## Ga2O3 in the amorphous phase, O atom (bonded to 3 Ga; 2.56 Å from the defect) (the higher in coupling of 2 such) at an O vacancy holding one H (charge +1; as H on metal; the missing O was bonded to 3 Ga; nearest metals Ga at 1.7 Å, Ga at 2.1 Å, Ga at 2.3 Å, Ga at 3.3 Å and Ga at 3.3 Å)
HSE06 on r2SCAN geometries results
remark: such values missed their lab check; a learned potential made the glass
¹⁷O quadrupolar coupling constant C_Q: 5.75 MHz

## amorphous In-Ga-Zn oxide (In:Ga:Zn = 2:1:3), O atom (bonded to 1 In, 1 Ga and 2 Zn; 3.73 Å from the defect) at interstitial H (charge -1; as a hydroxyl; nearest metals In at 2.3 Å, In at 2.5 Å, Zn at 2.5 Å, Zn at 2.6 Å and Zn at 2.7 Å)
LAK on r2SCAN geometries results
remark: such values missed their lab check; a learned potential made the glass; metals trap two of the electrons, and in HSE06 such forms are almost never as stable as charge +1; the sign means little, as η is near 1
¹⁷O quadrupolar coupling constant C_Q: -2.22 MHz

## a-Ga-Zn-O (cation ratio Ga:Zn = 1:2), O atom (bonded to 1 Ga and 3 Zn at 1.88 to 2.05 Å), quenched sample no. 4, free of defects
HSE06 on r2SCAN geometries results
remark: such values missed their lab check; a learned potential made the glass
¹⁷O quadrupolar coupling constant C_Q: 1.80 MHz

## a-In-Zn-O (cation ratio In:Zn = 1:1), O atom (bonded to 1 In and 3 Zn; 2.94 Å from the defect) at an O vacancy holding one H (charge -1; as H on metal; the missing O was bonded to 3 In; nearest metals In at 2.1 Å, In at 2.2 Å, In at 2.3 Å, Zn at 3.1 Å and Zn at 3.2 Å)
LAK on r2SCAN geometries results
remark: such values missed their lab check; a learned potential made the glass; it may ionize in a larger cell; metals trap two of the electrons, and in HSE06 such forms are almost never as stable as charge +1; the sign means little, as η is near 1
¹⁷O quadrupolar coupling constant C_Q: 1.53 MHz

## amorphous In-Ga-Zn oxide (In:Ga:Zn = 2:3:1), O atom (bonded to 2 In, 1 Ga and 1 Zn; 3.71 Å from the defect) at interstitial H (charge +1; as a hydroxyl; nearest metals Ga at 2.5 Å, Ga at 2.6 Å, Ga at 2.6 Å, Zn at 2.7 Å and In at 2.8 Å)
HSE06 on r2SCAN geometries results
remark: such values missed their lab check; a learned potential made the glass
¹⁷O quadrupolar coupling constant C_Q: 4.32 MHz

## a-In-Ga-O (cation ratio In:Ga = 2:1), O atom (bonded to 4 In; to 3 In and 1 Ga without the defect; 3.94 Å from the defect) at interstitial H (charge -1; as a hydroxyl; nearest metals In at 2.5 Å, Ga at 2.7 Å, In at 2.8 Å, In at 2.8 Å and Ga at 2.9 Å)
r2SCAN results
remark: such values missed their lab check; a learned potential made the glass; it may ionize in a larger cell; metals trap two of the electrons, and in HSE06 such forms are almost never as stable as charge +1; includes a lasting rearrangement of the glass
¹⁷O quadrupolar coupling constant C_Q: 1.75 MHz
quadrupole asymmetry parameter η: 0.42

## a-In-Zn-O (cation ratio In:Zn = 2:1), O atom (bonded to 3 In and 1 Zn; 2.72 Å from the defect) at an O vacancy holding one H (charge +1; as H on metal; the missing O was bonded to 2 In and 2 Zn; nearest metals Zn at 1.8 Å, Zn at 2.0 Å, In at 2.1 Å, In at 3.0 Å and In at 3.7 Å)
HSE06 on r2SCAN geometries results
remark: such values missed their lab check; a learned potential made the glass; includes a lasting rearrangement of the glass
¹⁷O quadrupolar coupling constant C_Q: 3.06 MHz

## amorphous oxide with a metal composition of In:Ga:Zn = 1:2:1, O atom (bonded to 3 In; 3.09 Å from the defect) at interstitial H (charge -1; as a hydroxyl; nearest metals Zn at 2.3 Å, Ga at 2.6 Å, In at 2.7 Å, In at 2.7 Å and In at 2.8 Å)
r2SCAN results
remark: such values missed their lab check; a learned potential made the glass; metals trap two of the electrons, and in HSE06 such forms are almost never as stable as charge +1; includes a lasting rearrangement of the glass
¹⁷O quadrupolar coupling constant C_Q: 4.63 MHz
quadrupole asymmetry parameter η: 0.18

## a-In-Zn-O (cation ratio In:Zn = 1:2), O atom (bonded to 2 In and 2 Zn at 1.90 to 2.27 Å), quenched sample no. 7, free of defects
r2SCAN results
remark: such values missed their lab check; a learned potential made the glass
¹⁷O quadrupolar coupling constant C_Q: 1.46 MHz
quadrupole asymmetry parameter η: 0.45

## amorphous In-Zn oxide (In:Zn = 5:1), O atom (bonded to 3 In and 1 Zn; 3.66 Å from the defect) at an O vacancy (charge +2; the missing O was bonded to 2 In and 2 Zn; nearest metals Zn at 2.3 Å, In at 2.4 Å, In at 2.4 Å, Zn at 2.7 Å and In at 3.8 Å)
r2SCAN results
remark: such values missed their lab check; a learned potential made the glass
¹⁷O quadrupolar coupling constant C_Q: 1.38 MHz
quadrupole asymmetry parameter η: 0.88

## amorphous oxide with a metal composition of In:Ga:Zn = 2:1:2, O atom (bonded to 2 In, 1 Ga and 1 Zn; 2.68 Å from the defect) at interstitial H (charge -1; as a hydroxyl; nearest metals Zn at 2.4 Å, In at 2.5 Å, Zn at 2.7 Å, In at 2.9 Å and In at 3.0 Å)
HSE06 on r2SCAN geometries results
remark: such values missed their lab check; a learned potential made the glass; it may ionize in a larger cell; metals trap two of the electrons, and in HSE06 such forms are almost never as stable as charge +1
¹⁷O quadrupolar coupling constant C_Q: 1.72 MHz

## amorphous In-Ga-Zn oxide (In:Ga:Zn = 3:2:1), O atom (bonded to 2 In and 1 Ga at 1.82 to 2.10 Å), defect-free, quenched sample 8
r2SCAN results
remark: such values missed their lab check; a learned potential made the glass
¹⁷O quadrupolar coupling constant C_Q: 4.15 MHz
quadrupole asymmetry parameter η: 0.71

## amorphous oxide with a metal composition of In:Ga:Zn = 10:1:1, O atom (bonded to 3 In and 1 Ga; 2.98 Å from the defect) at interstitial H (charge +1; as a hydroxyl; nearest metals In at 2.6 Å, Ga at 2.7 Å, In at 2.7 Å, In at 3.3 Å and In at 3.4 Å)
HSE06 on r2SCAN geometries results
remark: such values missed their lab check; a learned potential made the glass; includes a lasting rearrangement of the glass
¹⁷O quadrupolar coupling constant C_Q: -1.74 MHz

## a-In-Ga-O (cation ratio In:Ga = 1:5), O atom (bonded to 1 In and 3 Ga; to 1 In and 2 Ga without the defect; 3.20 Å from the defect) at interstitial H (charge -1; as a hydroxyl; nearest metals Ga at 2.6 Å, In at 2.7 Å, Ga at 2.8 Å, Ga at 3.1 Å and Ga at 3.2 Å)
HSE06 on r2SCAN geometries results
remark: such values missed their lab check; a learned potential made the glass; metals trap two of the electrons, and in HSE06 such forms are almost never as stable as charge +1; includes a lasting rearrangement of the glass
¹⁷O quadrupolar coupling constant C_Q: 3.38 MHz

## a-Ga-Zn-O (cation ratio Ga:Zn = 1:1), O atom (bonded to 3 Ga; 3.33 Å from the defect) at interstitial H (charge -1; as a hydroxyl; nearest metals Zn at 2.2 Å, Zn at 2.4 Å, Ga at 2.5 Å, Ga at 3.0 Å and Ga at 3.0 Å)
HSE06 on r2SCAN geometries results
remark: such values missed their lab check; a learned potential made the glass; metals trap two of the electrons; includes a lasting rearrangement of the glass
¹⁷O quadrupolar coupling constant C_Q: 5.70 MHz

## a-Ga-Zn-O (cation ratio Ga:Zn = 1:5), O atom (bonded to 1 Ga and 3 Zn; 3.32 Å from the defect) at interstitial H (charge +1; as a hydroxyl; nearest metals Zn at 2.5 Å, Zn at 2.5 Å, Ga at 2.7 Å, Zn at 2.9 Å and Zn at 3.3 Å)
LAK on r2SCAN geometries results
remark: such values missed their lab check; a learned potential made the glass; the sign means little, as η is near 1
¹⁷O quadrupolar coupling constant C_Q: -2.48 MHz